diamond cubic Si (Fd-3m), complex formed by gold at a substitutional site and aluminum at a substitutional site, net spin 2 μB at charge 0 and 1 μB at charge -1 by DFT-r2SCAN (remark: the spin is unsure; a lower electronic state was found; such barriers missed their lab check, and real ones can be far lower) → Marcus activation energy for electron capture by the defect in charge state 0 0.17 eV, Marcus barrier for valence-band hole capture by the -1 charge state 0.26 eV
baddeleyite-type HfO2, copper interstitial, net spin 1 μB at charge 0 and 0 μB at charge -1 by DFT-HSE06 (remark: one charge is never the lowest (negative U); such barriers missed their lab check, and real ones can be far lower) → Marcus activation energy for electron capture by the defect in charge state 0 0.00 eV
4H-SiC (P63mc), Ni on Si's site, on the hexagonal site of Si, net spin 2 μB at charge 0 and 3 μB at charge -1 by DFT-HSE06 (remark: such barriers missed their lab check, and real ones can be far lower) → Marcus barrier for valence-band hole capture by the -1 charge state 0.28 eV
sapphire (Al2O3), phosphorus substitutional on oxygen, net spin 1 μB at charge +4 and 0 μB at charge +3 by HISS (remark: it has rearranged away from the named sites; an unsure charge correction; such barriers missed their lab check, and real ones can be far lower) → Marcus activation energy for electron capture by the defect in charge state +4 2.11 eV, hole capture barrier Eb (classical, CCD, initial charge state q = +3) 0.76 eV, Marcus barrier for valence-band hole capture by the +3 charge state 0.44 eV
β-Si3N4 (P63/m), Ag on Si's site, net spin 3 μB at charge 0 and 2 μB at charge -1 by HISS (remark: such barriers missed their lab check, and real ones can be far lower) → Marcus barrier for valence-band hole capture by the -1 charge state 0.09 eV
wurtzite GaN (P63mc), complex formed by a nitrogen vacancy defect and a scandium substitutional on gallium, net spin 1 μB at charge +2 and 0 μB at charge +1 by DFT-r2SCAN (remark: one charge would lose its carrier to a band; from an extrapolated curve; such barriers missed their lab check, and real ones can be far lower) → Marcus activation energy for electron capture by the defect in charge state +2 1.15 eV, Marcus barrier for valence-band hole capture by the +1 charge state 0.24 eV
α-quartz SiO2 (P3221), silicon self-interstitial, net spin 1 μB at charge +3 and 0 μB at charge +2 by DFT-r2SCAN (remark: one charge is never the lowest (negative U); an unsure charge correction; such barriers missed their lab check, and real ones can be far lower) → Marcus activation energy for electron capture by the defect in charge state +3 2.30 eV, hole capture barrier Eb (classical, CCD, initial charge state q = +2) 0.14 eV, Marcus barrier for valence-band hole capture by the +2 charge state 0.12 eV
monoclinic ZrO2, silicon substitutional on zirconium, net spin 1 μB at charge +1 and 0 μB at charge 0, in a metastable form at charge +1 by DD-r2SCAN (remark: from an extrapolated curve; such barriers missed their lab check, and real ones can be far lower) → Marcus activation energy for electron capture by the defect in charge state +1 2.21 eV
ZnGaInO4 (P2/m), iridium substitutional on gallium, with its cations ordered, net spin 0 μB at charge +2 and 1 μB at charge +1 by DFT-HSE06 (remark: such barriers missed their lab check, and real ones can be far lower) → Marcus activation energy for electron capture by the defect in charge state +2 0.04 eV, hole capture barrier Eb (classical, CCD, initial charge state q = +1) 0.01 eV, Marcus barrier for valence-band hole capture by the +1 charge state 0.00 eV
zinc-blende SiGe (F-43m), yttrium substitutional on silicon, an ordered alloy, net spin 1 μB at charge 0 and 0 μB at charge -1 by DFT-HSE06 (remark: other motions may carry the capture; such barriers missed their lab check, and real ones can be far lower) → Marcus activation energy for electron capture by the defect in charge state 0 0.52 eV
A-type La2O3, zinc substitutional on lanthanum, net spin 0 μB at charge -1 and 1 μB at charge -2 by DFT-HSE06 (remark: one charge is never the lowest (negative U); one vibration describes it poorly; the host also self-traps holes; from an extrapolated curve; such barriers missed their lab check, and real ones can be far lower) → Marcus barrier for valence-band hole capture by the -2 charge state 2.00 eV